Calculated properties

When yttrium gallium sulfide (YGaS₃) (space group Cmc2₁) is calculated with r2SCAN+rVV10, the volume per atom is 24.1 Å3/atom.
We ran r2SCAN+U on barium copper chromium fluoride (Ba₂CuCr₂F₁₄) (space group C2/c) and found that its formation energy is -3.07 eV per atom.
When scandium gallium nitride (ScGa₃N₄) (space group Cm) is calculated with r2SCAN, on the structure from HSE06, the optical relative permittivity at the r²SCAN level is 5.77.
When the (213̄0) surface of Zr-Nb-Ga compound ZrNbGa (space group P6₃/mmc) is calculated with DFT-r2SCAN, the specific surface energy is 2.10 J m-2.
We ran r2SCAN+DMFT at 600 K with a fixed double counting, paramagnetic, with an assumed rate for phonons on the Co-Ni-Al compound CoNi₆Al (space group P4/mmm) and found that its dc resistivity ρ at T = 600 K (DMFT) is 54.9 μΩ cm.
When In2V2O7 (space group C2/m) is calculated with HSE06, on the structure from r2SCAN+U, of the electrons alone, at long wavelengths, the refraction index is 2.824 and the linear birefringence is 1.283.
We ran r2SCAN, from the optical spectrum on hafnium tantalum carbide (HfTaC) (space group Pnma) and found that its plasma frequency of the Drude term is 3.85 eV.
We ran DFT-r2SCAN on yttrium titanium nitride (Y₃Ti₂N₄) (space group C2/m) and found that its r2SCAN square-wire resistivity ρ (w = 8 nm, T = 300 K, any SOC correction included) is 60.0 μΩ cm, its r2SCAN Drude scattering time τ of electrons at 300 K, including any SOC correction is 12.9 fs, its r2SCAN Ziman electron-phonon resistivity at 77 K, SOC-corrected where applicable is 3.81 μΩ cm, its Drude plasma energy at the r2SCAN level, with any correction for the spin-orbit interaction is 2.64 eV, its d ln ρe-ph/dT at T = 300 K (r2SCAN, SOC-corrected where applicable) is 0.442 % per K and its ratio of worst-direction to best-direction resistivity in r2SCAN, after any SOC correction is 2.35.
We ran G0W0@r2SCAN on Bi2MoO6 (space group Pca21) and found that its theoretical difference between the direct and fundamental G0W0 band gaps without excitonic effects is 0.05 eV.
When AlSb₃O₆ (space group Cmc2₁) is calculated with r2SCANh, the theoretical Eg (direct) is 4.22 eV, the theoretical Eg (with SOC) is 4.13 eV, the crystal density is 5.15 g/cm^3 and the ΔE vs. competing phases is 186 meV/atom.
When potassium magnesium arsenide (KMgAs) (space group P4/nmm) is calculated with DFT-HSE06, the theoretical Eg (direct) is 1.98 eV and the theoretical Eg (with SOC) is 1.85 eV.
When the (210) surface of Hf3PtN (space group Pnma) is calculated with DFT-r2SCAN, the work function φ is 3.73 eV.